{"formula": "chalcopyrite CuGaS2", "sg": "I-42d", "case": "temperature: 300, mass of: Ga, mass: 27.0", "xc": "Boltzmann equation in r2SCAN, with Ga's mass set to 27", "share of the lattice thermal conductivity that is tunnelling between modes at 300 K by the Boltzmann equation in r2SCAN, with one element's mass changed [%]": 1.59, "share of the heat-carrying phonons' scattering that is by four-phonon collisions at 300 K by the Boltzmann equation in r2SCAN, with one element's mass changed [%]": 12.1, "free path beyond which half of the heat is carried at 300 K by the Boltzmann equation in r2SCAN, with one element's mass changed [nm]": 298.4, "lattice thermal conductivity along a at 300 K by the Boltzmann equation in r2SCAN, with one element's mass changed [W/(m K)]": 7.45, "lattice thermal conductivity along b at 300 K by the Boltzmann equation in r2SCAN, with one element's mass changed [W/(m K)]": 7.45, "lattice thermal conductivity along c at 300 K by the Boltzmann equation in r2SCAN, with one element's mass changed [W/(m K)]": 8.32}
{"formula": "Ca4HfZrO8", "sg": "Pbam", "xc": "DFT-r2SCAN", "density [g/cm³]": 5.03, "energy above competing phases [meV/atom]": 1, "cohesive energy [eV/atom]": 6.59}